First-principles data

## Co₂Nb₄Se₁₃ (C2/m)
r2SCAN+rVV10 results
exfoliation energy normalised by in-plane area: 21.5 meV Å⁻²
non-dispersion part of the exfoliation energy: 4.51 meV Å⁻²

## SiSe (Cmc2₁)
r2SCAN+rVV10 results
exfoliation energy normalised by in-plane area: 16.8 meV Å⁻²
non-dispersion part of the exfoliation energy: 3.96 meV Å⁻²

## Y₂PI₂ (R3̄m)
r2SCAN+D4 results
exfoliation energy normalised by in-plane area: 10.98 meV Å⁻²

## Sn₂Te₅ (C2/m)
r2SCAN+rVV10 results
exfoliation energy normalised by in-plane area: 24.3 meV Å⁻²
non-dispersion part of the exfoliation energy: 10.67 meV Å⁻²

## 2H-NbS₂ (P6₃/mmc)
r2SCAN+rVV10 results
exfoliation energy normalised by in-plane area: 22.9 meV Å⁻²

## CoCr₃Te₈ (C2/m)
r2SCAN+rVV10 results
exfoliation energy normalised by in-plane area: 27.8 meV Å⁻²

## SnSbTe₃ (R3m)
r2SCAN+rVV10 results
exfoliation energy normalised by in-plane area: 21.8 meV Å⁻²
non-dispersion part of the exfoliation energy: 6.38 meV Å⁻²

## Co2PdTe6 (P-31m)
r2SCAN+rVV10 results
exfoliation energy normalised by in-plane area: 38.7 meV Å⁻²

## SrPbO₂ (P2₁/m)
r2SCAN+rVV10 results
exfoliation energy normalised by in-plane area: 22.2 meV Å⁻²

## GdBiTe₃ (R3̄m)
r2SCAN+rVV10 results
exfoliation energy normalised by in-plane area: 17.0 meV Å⁻²
non-dispersion part of the exfoliation energy: 3.63 meV Å⁻²

## Cu₂MnTe₃ (Pmmn)
r2SCAN+rVV10 results
exfoliation energy normalised by in-plane area: 23.0 meV Å⁻²
non-dispersion part of the exfoliation energy: 7.66 meV Å⁻²

## AuGeTe (Pmn2₁)
r2SCAN+D4 results
exfoliation energy normalised by in-plane area: 19.3 meV Å⁻²
non-dispersion part of the exfoliation energy: 6.6 meV Å⁻²